According to HSE06-D3(BJ)//r2SCAN+rVV10, the reaction N-H* + SiMe3(NMe2) → N-SiMe3* + HNMe2 (SiMe3(NMe2) = (dimethylamino)trimethylsilane) on α-cristobalite SiO₂(101) surface with 4.9 NH₂ groups per nm² (1.63 nm² supercell) (remark: r2SCAN+rVV10 missed its lab check on barriers; the slab has a lower form; the surface is metastable, as it has a lower form) has an activation barrier (from the adsorbed state) of 1.35 eV and a transition-state energy (relative to the separated reactants) of 0.64 eV.